Calculated properties

| formula | symmetry | system | method | remark | surface energy per unit area [J/m^2] |
|---|---|---|---|---|---|
| tetragonal Cu2Pt(001) surface | I4/mmm | 14.7 Å thick film | MEAM (force field) | - | 1.18 |
| orthorhombic VTiGe2Si2(110) surface | F222 | 6.2 Å thick film | DFT (LDA) | doubtful: it includes the strain energy of another functional's geometry | 1.94 |
| WGe2 | I4/mmm | (101) surface, 9.3 Å film | PET-OMAD-S (machine-learned potential) | - | 1.74 |
| trigonal Al2InN2As(11-20) surface | P3m1 | 7.0 Å thick film | DFT (LDA) | doubtful: it includes the strain energy of another functional's geometry | 0.85 |